DFT results

clean p(2×2)-reconstructed Si(100) surface with buckled dimers, etch step (*Si)2(*SiCl)SiCl → (*Si)2SiCl2 + *Si (Cl moving from its neighbour; once the site has reacted with 1 Cl2), 1.18 nm² cell by RPBE//r2SCAN+rVV10 (remark: r2SCAN+rVV10 missed its lab check on barriers; the product is barely a minimum) -> reverse reaction barrier -0.01 eV